First-principles data

Q: What does MS2 give for PtAuAg2 (R-3m) (1/1 superlattice)?
A: The volume is 16.2 Å3/atom.

Q: What does HSE06 give for Sr2SiGeO6 (Pmma) (2/2 superlattice)?
A: The photon energy at which the absorption coefficient reaches 10 μm⁻¹ is 6.723 eV, the R at 589 nm is 9.973 %, the n at 589 nm is 1.923, the imaginary refractive index (589 nm) is 0.000, the n at 193 nm is 2.070 and the imaginary refractive index (193 nm) is 0.132.

Task: estimate the r²SCAN result for Sc4As2BiSb (R-3m) (1/1 superlattice).
Answer: theoretical density 5.882 g/cm3, mean NN distance 2.810 Å, lattice parameter along the a axis 4.009 Å, c-axis length 40.19 Å, average distance d_avg from Sb to the 6 nearest atoms 2.921 Å and average distance d_avg from Bi to the 6 nearest atoms 2.989 Å

Q: What does BEEF-vdW give for La2PdPtGa2N2 (P-4m2) (1/1 superlattice)?
A: The density of states within about 0.4 eV of the Fermi energy is 0.346 states/eV per atom.

Task: estimate the BEEF-vdW result for TiNbMoCu (Pmmm) (2/2 superlattice).
Answer: density of states within about 0.4 eV of the Fermi energy 0.909 states/eV per atom

Q: What does r²SCAN give for LaScAl4 (Pmma) (2/2 superlattice)?
A: The density of states within about 0.4 eV of the Fermi energy is 0.512 states/eV per atom.

Task: estimate the PBEsol result for K2TaNbO6 (R3m) (1/1 superlattice) (remark: doubtful).
Answer: directional harmonic mean hole mass ⟨1/mh*⟩⁻¹ 1.453 m_e

Q: What does rev-vdW-DF2 give for ZrSeS (P2/m)?
A: The directional harmonic mean hole mass ⟨1/mh*⟩⁻¹ is 0.344 m_e.

Task: estimate the rev-vdW-DF2 result for NbS2 (R-3m).
Answer: volume 19.5 Å3/atom

Task: estimate the HSE12s result for BaAuP (I-4m2).
Answer: density of states within about 0.4 eV of the Fermi energy 0.180 states/eV per atom

Task: estimate the PET-MAD-S 1.6 (machine-learned potential) result for Cd2HfAlPd4 (P4/nmm) (2/2 superlattice).
Answer: isotropic shear modulus μ (Hill approximation) 30.23 GPa, E_Hill 84.32 GPa, ν_VRH 0.395, polycrystalline longitudinal sound velocity 4.016 km s⁻¹, transverse wave speed cT in a polycrystalline solid 1.676 km s⁻¹ and θD from the mean sound velocity 221.7 K

Q: What does DD-RSH-CAM give for Na4SiGeO6 (Cm) (1 + 1 superlattice)?
A: The calculated Eg is 7.88 eV.